When adsorbed AlH(CH3)Br on Al-terminated Al3Ta(110) is calculated with optB88-vdW//rev-vdW-DF2 (remark: the same calculation in rev-vdW-DF2 missed its lab check), the chemisorption or physisorption energy (negative if bound) is -2.02 eV and the formation energy relative to Al(s), HBr(g), CH4(g) and H2(g) is -2.25 eV.
We ran ωB97M-V/SMD//B3LYP-D4 on the first transition state in the aqueous cleavage of the Ga-O bond of Ga(OH)2(H2O)-OZn(OH)(H2O)2 (a cluster model of an oxide of In, Ga, Zn or Sn, such as IGZO or ITO) by oxalic acid (3 further explicit waters, etchant at 1 mol/L, a path on which the metal first binds the new group; at this point: Ga-O forms) (remark: the vibrations don't confirm a saddle) and found that its WBI of the Ga–O bond to the leaving group is 0.57, its intrinsic atomic orbital partial charge on the central gallium atom is 1.36 e, its leaving-oxygen IAO charge is -0.95 e and its Ga-O Wiberg bond order (forming bond) is 0.06.
When an isolated neutral N–Hg atom pair (state: lowest found, energy reference: free atoms) is calculated with scalar-relativistic CCSD(T) (remark: not checked against measurements), the interaction energy at a separation of 1.1 Å is 39.27 eV, the interaction energy at a separation of 1.2 Å is 24.51 eV, the interaction energy at a separation of 1.3 Å is 15.26 eV, the interaction energy at a separation of 1.4 Å is 9.478 eV, the interaction energy at a separation of 1.5 Å is 5.944 eV and the interaction energy at a separation of 1.6 Å is 3.800 eV.
We ran PBEsol on r2SCAN geometries on cubic C1 Nb1 (space group Fm-3m) and found that its enthalpy of formation (against diamond) is -0.63 eV atom⁻¹.
We ran LDA on scandium-doped wurtzite AlN (27.1% of cation sites) (biaxially strained (+1%) (0001) film, single Al35Sc13N48 SQS, coherent polarization reversal through the layered hexagonal phase) and found that its half the switched polarization along c is 108.2 μC cm⁻².
When single Mg atom on suspended single-layer 1T-HfS2 with one V_S in the top face is calculated with HSE06+rVV10 on r2SCAN+rVV10 geometries (remark: the same calculation in r2SCAN+rVV10 missed its lab check; may not be converged), the energy at the top of the pass-through barrier, relative to the atom far from the sheet is 1.51 eV and the transition-state energy of through-layer migration, adatom on the pristine layer as reference is 2.70 eV.
We ran scalar-relativistic MP2 on an isolated neutral Ti–Ag atom pair (state: lowest found, energy reference: free atoms) (remark: not checked against measurements) and found that its interaction energy at a separation of 0.7 Å is 558.2 eV, its interaction energy at a separation of 0.8 Å is 325.3 eV, its interaction energy at a separation of 0.9 Å is 198.0 eV, its interaction energy at a separation of 1 Å is 124.4 eV, its interaction energy at a separation of 1.1 Å is 79.47 eV and its interaction energy at a separation of 1.2 Å is 51.02 eV.
We ran RPBE//rev-vdW-DF2 on the reaction Ru(Me-amd)2* → Ru(CH3NC(CH3)NCH2)(Me-amd)* + H* on Al-terminated RuAl(100) (Me-amd: N,N'-dimethylacetamidinate) (remark: the barrier may be too low, as DFT didn't follow the whole path) and found that its Ea from the adsorbed reactant is 1.61 eV.
When wurtzite GaN with 8.33% Mg and 8.33% Zr on the cation sublattice ((0001) film, -2% epitaxial strain, one Ga40Mg4Zr4N48 SQS supercell) is calculated with PBEsol (remark: not checked against measurements), the longitudinal bulk acoustic wave velocity along the c axis, open circuit is 7.68 km s⁻¹.
We ran r2SCAN+rVV10 on the reaction HfCp(NMe2)3 → C11H22HfN3* + H* (by C-H scission; HfCp(NMe2)3 = (cyclopentadienyl)tris(dimethylamido)hafnium) at a full inhibitor layer of benzotriazole (bound by benzotriazole → C6H5N3*; 1.9 per nm²), less one molecule per cell, on clean Ru(0001) (supercell area of 1.57 nm²) (remark: not checked against measurements; a spectator ligand has slipped on or left its metal) and found that its apparent activation energy relative to the separated reactants is -1.26 eV, its energy barrier with respect to the adsorbed state is 0.47 eV and its inhibitor-induced shift in transition-state energy (inhibited minus uninhibited surface, each at its best site) is 1.80 eV.
We ran one-shot HSE06 on r2SCAN+rVV10 orbitals and geometries on a free-standing (-111) film of 5 cation layers cut from monoclinic (P21/c) HfO2 (with 1 HF taken up on each face per 44 Å² cell) (remark: not checked against measurements; sensitive to the arrangement of H) and found that its ionization energy shift with respect to the bare film (referenced to the bulk band edge, average of both faces) is -0.05 eV.
When the gas-phase reaction MnCl → Mn + Cl is calculated with PBE0-D3(BJ), the ΔH_diss(298 K) of the bond is 368.2 kJ/mol and the reaction entropy change at 298 K, 1 bar is 85 J/(mol K).